Calculated properties

Calculations on wurtzite magnesium selenide (-1% (0001) biaxial strain) with r2SCAN+D3(BJ)-ATM yield a static dielectric constant κ of 6.6.
With HLE17, we obtain for tetragonal Al1 In1 Mg1 Te4 (I-4) (remark: doubtful) an orientationally averaged effective hole mass (harmonic average) of 1.670 m_0.
With DFT-r2SCAN, we obtain for Ga2Al3As5 (R3m) (remark: without LO-TO splitting) a highest-frequency Γ mode without LO–TO splitting of 386 cm-1.
Calculations on trigonal Cl1 I1 Sr1 (P3m1) with rVV10 yield a softest optical mode frequency at q = 0 (negative if unstable) of 89.04 cm-1.
Calculations on tetragonal Ag4 Se3 (I4_1/amd) with DFT-HSE06 yield a N(E) within ~0.4 eV of EF of 0.338 states/eV per atom.
With DFT-PBEsol, we obtain for orthorhombic Ga2 In1 Ni3 Ti3 (Amm2) a volume of 14.1 Å^3/atom.
With MACE-MPA-0 (machine-learned potential), we obtain for rhombohedral ordered PbHf0.5Zr0.5O3 (R3) (remark: doubtful: it relaxed to a cell whose proportions differ from the given one's by over 8%) a ΔHf of -2.65 eV per atom.
With revTPSS, we obtain for cubic Ag1 Au1 Sn1 (F-43m) a N(E) within ~0.2 eV of EF of 0.365 states/eV per atom and an average electron speed at the Fermi level of 11.34 10⁵ m/s.